Simulation summary

- cubic TaCoIrAl (F-43m): r²SCAN formation energy -0.71 eV per atom
- monoclinic Zr2TiNi3PdAs4 (Pm): r²SCAN formation energy -0.82 eV per atom
- LaSnSe (I4/mmm): r²SCAN+rVV10 formation energy -1.56 eV per atom
- tetragonal Li4PtCdPb2 (P-4m2): r²SCAN formation energy -0.41 eV per atom
- orthorhombic Sr7In3O2 (Cmmm): r²SCAN formation energy -1.31 eV per atom
- orthorhombic Y2Ni3Cu4 (Fmmm): r²SCAN formation energy -0.27 eV per atom
- tetragonal LaNiRhSbP (P4/nmm): r²SCAN formation energy -1.01 eV per atom
- tetragonal Mn7SnN2 (P4/mmm): r²SCAN formation energy -0.32 eV per atom
- rhombohedral Ga3Sn(BO3)4 (R32): r²SCAN formation energy -2.21 eV per atom
- monoclinic AgV4Se8 (C2/m): r²SCAN formation energy -0.80 eV per atom
- CsAgPdBr6 (P312): r²SCAN+rVV10 formation energy -0.68 eV per atom
- orthorhombic Mg4ZnGa2 (Cmcm): r²SCAN formation energy -0.06 eV per atom